Na₅Sr₆Mg₇ (P-3m1, trigonal) | PBEsol, at 300 K with vibrations | PBEsol volume at 300 K including vibrational effects: 35.23 Å3/atom
TbReCo (Imma, orthorhombic) | PBEsol, at 300 K with vibrations | PBEsol volume at 300 K including vibrational effects: 16.63 Å3/atom
Y₄Cr₂NbSbO₁₄ (C2, monoclinic) | PBEsol, at 300 K with vibrations | PBEsol volume at 300 K including vibrational effects: 12.00 Å3/atom
Na₅Ca₄(AsO₄)₄F (I-4, tetragonal) | PBEsol, at 300 K with vibrations | PBEsol volume at 300 K including vibrational effects: 13.39 Å3/atom
MgRh₂TiO₆ (R3, rhombohedral) | PBEsol, at 300 K with vibrations | PBEsol volume at 300 K including vibrational effects: 10.34 Å3/atom
Nd₄Zn₁₂PbSnGe₄ (Pmm2, orthorhombic) | PBEsol, at 300 K with vibrations | PBEsol volume at 300 K including vibrational effects: 19.39 Å3/atom